Calculated properties

formula & system & theory & remark & result \\
\hline
Al(C2H5)3 adsorbed on Al-terminated θ-CuAl2(001) precovered with 1.1 dmap per nm² & 1.83 nm² cell, dmap: 1-dimethylamino-2-propoxide & rev-vdW-DF2 & it may split as it lands & minimum Al(ads)-Al(surf) bond distance 2.63 Å; d$_{min}$(C–Al), adsorbate C to surface Al 2.18 Å; length of the longest Al-C bond within the adsorbed species 2.31 Å; longest C–C bond in the adsorbed species 1.54 Å \\
Al(CH$_3$)$_3$ adsorbed on the mixed aluminum/scandium-terminated (111) face of Al$_3$Sc already carrying 16.4 aluminum adatoms per square nanometer & slab area 1.16 × 10⁻¹⁴ cm² per cell & rev-vdW-DF2 & the surface itself rearranges; an adsorbed state may be short-lived & minimum Al(ads)-Al(surf) bond distance 2.65 Å; d$_{min}$(C–Al), adsorbate C to surface Al 2.08 Å; length of the longest Al-C bond within the adsorbed species 2.36 Å \\